| Compound | System | Method | Remark | Arrhenius E<sub>a</sub> of the reaction from the adsorbed state at 250 °C [eV] | log10(k/s⁻¹) from the adsorbed state at 250 °C | log10(k_−1/s⁻¹) for the reverse step at 250 °C | log10 γ (γ = reaction probability per collision) at 250 °C |
|---|---|---|---|---|---|---|---|
| non-crystalline SiO<sub>2</sub> with 4.1 surface OH groups per square nanometer | reaction [C5H8O2]H* + RuO4 → [C5H8O2]ORuO2(OH)* at a full inhibitor layer of pivalic acid (bound by tBuCOOH + OH* → C5H9O2* + H2O; 2.8 per nm²), 1.45 nm² surface unit cell, gas-phase pressure of 10 Pa | transition-state theory on HSE06-D3(BJ)//r2SCAN+rVV10 | not checked against measurements; one patch of a glass that a learned potential made; the slab has a lower form; with estimated vibrations | 1.35 | -0.8 | -12.8 | -11.6 |